thallium antimonide TlSb2 (space group P6/mmm) | r²SCAN | calculated band gap E_g: 0.00 eV